First-principles data

At the r2SCAN+D4 level, H substituting for N in Al6C3N2 (R-3m) (1 in 8) (remark: doubtful: it includes the strain energy of another functional's geometry) shows a substitutional energy of 4.61 eV. According to optB86b-vdW, an aluminum-for-zinc substitution (site 1 of 3) in CdZn3Se4 (Cm) (site fraction 1/12) (remark: doubtful: it includes the strain energy of another functional's geometry) has a substitutional energy of 0.63 eV. According to r²SCAN, an aluminum-for-bismuth substitution in skippenite (Bi2Se2Te) (R-3m) (site fraction 1/14) (remark: doubtful: it includes the strain energy of another functional's geometry) has a substitutional energy of -0.65 eV. At the r2SCAN+rVV10 level, a silver-for-magnesium substitution (4-fold site) in magnesium boron nitride (Mg3BN3) (P4/mmm) (site fraction 1/24) shows a substitutional energy of 3.68 eV.